rhombohedral Pb2TeSe (space group R-3m) | r2SCAN+rVV10 | magnetization M: 0.00 μB/atom
tetragonal TaWB (tantalum tungsten boride) (space group P4/mbm) | DFT-r2SCAN | magnetization M: 0.00 μB/atom
hexagonal TiCo6Ge6 (titanium cobalt germanide) (space group P6/mmm) | DFT-r2SCAN | ΔE_f: -0.14 eV per atom
La2FeCrO6 (space group P21/c) | r2SCAN+U | D_calc: 6.66 g/cc | E_hull (compound itself excluded from the hull): 4 meV atom⁻¹
chalcopyrite AgAlSe2 | Boltzmann equation in r2SCAN+rVV10 | Wigner coherence term as a fraction of the total lattice thermal conductivity at 300 K (r2SCAN, Boltzmann transport): 19.10 % | max/min LTC anisotropy at 300 K (DFT-r2SCAN + BTE): 1.25 | 300 K lattice thermal conductivity (LTC) in the lowest-κ direction from r2SCAN Boltzmann transport calculations: 0.61 W m-1 K-1 | mean relative spectral width of the phonon modes at 300 K from Boltzmann transport theory at the r²SCAN level: 4.81 % | isotropically averaged lattice contribution to the thermal conductivity at 300 K (vdW-corrected r2SCAN): 0.711 W m-1 K-1
Li5Ba3Cd2 (space group P4/mbm) | DFT-r2SCAN | magnetization M: 0.00 μB/atom
ZnAl2S4 (space group Fd-3m) | DFT-r2SCAN | D_calc: 3.27 g/cc | E_hull (compound itself excluded from the hull): -27 meV atom⁻¹ | cohesive energy (E_coh): 4.13 eV per atom; vs expt.: density = 3.306 g/cm³ (spinel, calculated from lattice parameter)
tetragonal LiMnVF6 (lithium manganese vanadium fluoride) (space group P4_2nm) | DFT-HSE06 | ΔE_f: -3.17 eV per atom